Computed values

crystal, symmetry, case, method, computed bandgap [eV]
CSiO₄, "I4₁md, tetragonal", -, r2SCAN0, 8.25
MnSi₂, "Fm3̄m, cubic", -, r2SCAN meta-GGA, 0.00
GeSb2Te4, -, sheet, HSE06@PBE, 0.71
MnCrO₄, "Cmmm, orthorhombic", uniaxial [001] strain of +1.6%, DFT (PBE), 0.00